crystal; space group; system; theory; remark; surface energy per unit area [J/m^2]; experiment
Nb3C2; R-3c; (0001) surface, 15.0 Å film; r2SCAN+SOC; -; 3.32; -
InP (indium(III) phosphide); P4₂/mnm; (001) surface plane, 6.2 Å thick film; Vashishta (force field); -; 0.54; InP (F-43m): surface energy = 0.86 J/m² ((110) face, fracture surface energy)
MgAuAg3; Cmcm; (001) surface, 8.1 Å film; EAM (force field); -; 0.84; -
Ta5WMo4; P4/mmm; (110) surface, 9.0 Å film; HSE06; doubtful: it includes the strain energy of another functional's geometry; 3.00; -
Zr2V3Ir; P63/mmc; (10-10) surface, 8.9 Å film; PET-OMAD-S (machine-learned potential); -; 2.22; -
La₃N₂S(112̄0) surface; P3̄m1; 3.8 Å thick film; PBEsol; -; 0.84; -
In₃AlSb₄(112̄0) surface; P3m1; 6.8 Å thick film; r2SCAN; -; 0.44; -
TaMoN(010) surface; Cm; 5.9 Å thick film; PBEsol; -; 2.96; -
VWPd₄(110) surface; P4/mmm; 7.7 Å thick film; r2SCAN+SOC; doubtful: it includes the strain energy of another functional's geometry; 2.20; -
MnAuZn2; I-4m2; (100) surface, 6.0 Å film; HSE06; doubtful: it includes the strain energy of another functional's geometry; 1.08; -
SrVO₃(010) surface; P2₁/m; 7.9 Å thick film; HSE06; -; 0.63; -
Ti₃AgS₆(112̄0) surface; R3̄; 8.8 Å thick film; PBEsol; -; 0.58; -
PBr₅ (phosphorus(V) bromide); Pbcm; (001) surface plane, 8.4 Å thick film; HISS+SOC; doubtful: it includes the strain energy of another functional's geometry; 0.06; -
Pd₂Se₃(0001) surface; R3̄c; 10.9 Å thick film; HSE06; doubtful: it includes the strain energy of another functional's geometry; 0.05; -
SnSSe(110) surface; F4̄3m; 9.4 Å thick film; LDA; doubtful: it includes the strain energy of another functional's geometry; 0.53; -
Y3ScIn4; P4/mmm; (110) surface, 12.9 Å film; MACE-MPA-0 (machine-learned potential); -; 0.90; -